Simulation summary

## gaseous Rh(Me-amd)2, name: bis(N,N'-dimethylacetamidinato)rhodium
ωB97M-V//ωB97X-D3(BJ) results
Rh 4d character of the added electron's orbital in the geometry-optimised anion: 87 %
N 2p character of the added electron's orbital in the geometry-optimised anion: 10 %
rms radius of the added electron's orbital at the anion equilibrium geometry: 1.3 Å

## addition reaction CrO2Cl2 + HCl → CrO(OH)Cl3 in the gas phase
ωB97M-V//ωB97X-D3(BJ) results
remark: not checked against measurements
ΔH of reaction at 298 K: 93.0 kJ/mol
reaction free energy ΔG at 100 °C and 1 bar: 143.0 kJ/mol
reaction free energy ΔG at 200 °C and 1 bar: 156.6 kJ/mol
reaction free energy ΔG at 300 °C and 1 bar: 170.1 kJ/mol
reaction free energy ΔG at 400 °C and 1 bar: 183.4 kJ/mol

## clean Si(001)-2x1 with its in-plane lattice constant changed by −1.5%, reaction SiHCl3(g) → SiHCl2* + Cl* (dissociative adsorption; the two halves go to the two atoms of one dimer) at whichever two nearby dimer atoms give the lowest path (bare Si and bare Si), surface cell area 2.29 nm²
HSE06-D3(BJ)//r2SCAN+rVV10 results
remark: not checked against measurements
adsorption energy prior to reaction, negative for binding: -0.56 eV
reaction energy relative to the separated reactants: -2.65 eV

## aqueous-phase reaction of HF with SiH(NH2)2–NHSiH3 (hydrogen-rich nitride or polysilazane cluster model) that breaks the Si–N bond, 3 additional explicit water molecules, 1 M etchant, associative mechanism
ωB97M-V/SMD//B3LYP-D4 results
remark: this method missed its lab check
reactant-complex free energy at 25 °C, referenced to the free reactants: 8.9 kJ/mol
activation free energy from the separated reactants to the first transition state (Si–F bond formation) at 25 °C: 12.3 kJ/mol
Gibbs free energy of the first intermediate (adduct) relative to the separated reactants at 25 °C: -50.3 kJ/mol
ΔG(separated reactants → adduct Int2) at 25 °C: -0.9 kJ/mol
free energy of the third transition state (Si–O bond forming, hydrogen transfer) with respect to the isolated reactants at 25 °C: 15.4 kJ/mol
free energy of adduct intermediate IM3 with respect to the isolated reactants at 25 °C: -63.6 kJ/mol

## polar o-HfO2 with 6.25% of the cations replaced by La and 1.56% of the O sites left vacant as compensation, one Hf30La2O63 quasi-random supercell as a single-domain (111) film, equibiaxial strain of -1%, Voigt axes set with 1 on the long axis and 3 on the polarization vector counted from the fluorite structure
LDA results
remark: not checked against measurements
effective piezoelectric coefficient d33,f of a clamped film along the film normal: -3.08 pm/V

## clean Si(001)-2×1 whose outermost atomic layer is Ge, reaction As (second layer) + Ge (top layer) → As (top layer) + Ge (second layer) (direct exchange between the top two layers; the two bonded atoms swap places directly, with no adatom or vacancy to help), surface cell area 2.36 nm²
rev-vdW-DF2//r2SCAN+rVV10 results
remark: not checked against measurements; its electronic state is in doubt
barrier height: 1.29 eV
reverse activation barrier Ea(rev): 1.68 eV

## clean (001) surface of monoclinic HfO2, ordered monolayer of the carboxylic acid C12H24O2 (R-COOH → RCOO* + H*, R = undecyl, H* on a surface anion), molecular coverage 3.79 nm⁻², 1 per periodic cell
rev-vdW-DF2 results
remark: this kind of calculation missed its lab check; such tilts were far too large; includes a rearrangement of the surface
chain tilt with respect to the substrate normal: 49 degrees

## β-Si3N4(0001) with 6.0 OH and 6.0 NH per nm², reaction O-H* + Ru(tmm)(CO)3 → O-Ru(CO)3(tmm·H)* (Ru(tmm)(CO)3 = tricarbonyl(trimethylenemethane)ruthenium) at a full inhibitor layer of (dimethylamino)trimethylsilane (bound by SiMe3(NMe2) + H* → SiC3H9* + C2H7N; 2.0 per nm²), 1.50 nm² cell, gas at 10 Pa
transition-state theory on optB88-vdW//r2SCAN+rVV10 results
remark: not checked against measurements; no saddle was found; the product can fall back, so it assumes a further step that takes 1 s; the products lie above the transition state; the slab has a lower form; with estimated vibrations
log10 of the net rate per site in s⁻¹ at 150 °C, ignoring competing reactions: -33.8
log10 of the net rate per site in s⁻¹ at 250 °C, ignoring competing reactions: -30.0
log10 of the net rate per site in s⁻¹ at 350 °C, ignoring competing reactions: -27.5